First-principles data

According to BEEF-vdW on rev-vdW-DF2 geometries, an ordered monolayer of the phosphonic acid C4H11O3P (R-PO(OH)2 → RPO3H* + ½ H2, R = butyl) on bare (110) surface of RuAl (remark: not checked against measurements; r2SCAN+rVV10's magnetism here may be an artefact; a small difference, which magnifies errors) has a ΔE_rxn per additional molecule for a coverage change from 3.19 to 3.99 nm⁻² (exothermic if negative) of -1.3 eV.
According to optB88-vdW on rev-vdW-DF2 geometries, an ordered monolayer of the phosphonic acid C4H11O3P (R-PO(OH)2 → RPO3* + H2, R = butyl) on bare (111)-oriented silver surface (remark: not checked against measurements; a small difference, which magnifies errors) has a ΔE_rxn per additional molecule for a coverage change from 3.47 to 3.97 nm⁻² (exothermic if negative) of 1.3 eV and a ΔE_rxn per additional molecule for a coverage change from 3.97 to 4.63 nm⁻² (exothermic if negative) of 0.6 eV.
According to rev-vdW-DF2, an ordered monolayer of the alkyne C8H6 (R-C≡CH → RCC* + ½ H2, R = phenyl) on bare (110)-oriented tantalum surface (remark: not checked against measurements; a small difference, which magnifies errors) has a ΔE_rxn per additional molecule for a coverage change from 3.72 to 4.35 nm⁻² (exothermic if negative) of -4.1 eV and a ΔE_rxn per additional molecule for a coverage change from 4.35 to 5.21 nm⁻² (exothermic if negative) of -1.7 eV.
At the BEEF-vdW on rev-vdW-DF2 geometries level, an ordered monolayer of the carboxylic acid C5H10O2 (R-COOH → RCOO* + H*, R = butyl, H* on a surface anion) on bare (101) surface of anatase TiO2 (remark: not checked against measurements; a small difference, which magnifies errors) shows a ΔE_rxn per additional molecule for a coverage change from 2.58 to 3.45 nm⁻² (exothermic if negative) of -0.9 eV.
According to optB88-vdW on rev-vdW-DF2 geometries, an ordered monolayer of the aminosilane C10H12F5NSi (O-H* + R-SiMe2(NMe2) → O-SiMe2R* + HNMe2, R = pentafluorophenyl) on α-quartz SiO2(0001) with 9.7 geminal silanols per nm² (remark: not checked against measurements; a small difference, which magnifies errors; at one density or more, includes a rearrangement of the surface) has a ΔE_rxn per additional molecule for a coverage change from 2.44 to 3.25 nm⁻² (exothermic if negative) of 0.7 eV.
At the optB88-vdW on rev-vdW-DF2 geometries level, an ordered monolayer of the phosphonic acid C4H11O3P (R-PO(OH)2 → RPO3H* + H*, R = butyl, H* on a surface anion) on bare β-Ga2O3(010) (remark: not checked against measurements; the uncoated surface has a lower, rebuilt form; a small difference, which magnifies errors; at one density or more, protons moved, so the layer isn't quite the equation's product; at one density or more, includes a rearrangement of the surface) shows a ΔE_rxn per additional molecule for a coverage change from 1.46 to 2.91 nm⁻² (exothermic if negative) of -3.8 eV and a ΔE_rxn per additional molecule for a coverage change from 2.91 to 4.37 nm⁻² (exothermic if negative) of -2.8 eV.
According to optB88-vdW on rev-vdW-DF2 geometries, an ordered monolayer of C6H6O (R-OH → RO* + ½ H2, R = phenyl) on bare (0001)-oriented ruthenium surface (remark: not checked against measurements; a small difference, which magnifies errors; at one density or more, a ring has leant over, and binds through its carbons) has a ΔE_rxn per additional molecule for a coverage change from 3.17 to 3.97 nm⁻² (exothermic if negative) of -3.2 eV and a ΔE_rxn per additional molecule for a coverage change from 3.97 to 4.54 nm⁻² (exothermic if negative) of 2.4 eV.
According to rev-vdW-DF2, an ordered monolayer of the phosphonic acid C4H11O3P (R-PO(OH)2 → RPO3H* + ½ H2, R = butyl) on bare (111)-oriented platinum surface (remark: not checked against measurements; a small difference, which magnifies errors; at one density or more, includes a rearrangement of the surface) has a ΔE_rxn per additional molecule for a coverage change from 4.28 to 5.00 nm⁻² (exothermic if negative) of -1.0 eV.
According to r2SCAN+rVV10 on rev-vdW-DF2 geometries, an ordered monolayer of the alcohol C8H18O (R-OH → RO* + H*, R = octyl, H* on a surface anion) on bare (110) surface of RuO2 (remark: not checked against measurements; r2SCAN+rVV10's magnetism here may be an artefact; a small difference, which magnifies errors; at one density or more, without spin, though the layer may be magnetic) has a ΔE_rxn per additional molecule for a coverage change from 2.55 to 3.40 nm⁻² (exothermic if negative) of -1.6 eV.
According to BEEF-vdW on rev-vdW-DF2 geometries, an ordered monolayer of the thiol C8H18S (R-SH → RS* + ½ H2, R = octyl) on bare θ-TaN(0001), Ta termination (remark: not checked against measurements; the uncoated surface has a lower, rebuilt form; a small difference, which magnifies errors) has a ΔE_rxn per additional molecule for a coverage change from 3.84 to 4.48 nm⁻² (exothermic if negative) of -2.9 eV and a ΔE_rxn per additional molecule for a coverage change from 4.48 to 5.38 nm⁻² (exothermic if negative) of -1.1 eV.
At the rev-vdW-DF2 level, an ordered monolayer of the carboxylic acid C9H18O2 (R-COOH → RCOO* + ½ H2, R = octyl) on bare Al(111) (remark: not checked against measurements; a thicker slab binds a little more weakly; a small difference, which magnifies errors) shows a ΔE_rxn per additional molecule for a coverage change from 3.63 to 4.15 nm⁻² (exothermic if negative) of -2.4 eV and a ΔE_rxn per additional molecule for a coverage change from 4.15 to 4.84 nm⁻² (exothermic if negative) of -2.0 eV.
According to rev-vdW-DF2, an ordered monolayer of the thiol C10H5F17S (R-SH → RS* + ½ H2, R = 1H,1H,2H,2H-perfluorodecyl) on bare Rh(111) (remark: not checked against measurements; a small difference, which magnifies errors) has a ΔE_rxn per additional molecule for a coverage change from 2.30 to 2.68 nm⁻² (exothermic if negative) of -3.2 eV and a ΔE_rxn per additional molecule for a coverage change from 2.68 to 3.22 nm⁻² (exothermic if negative) of -2.6 eV.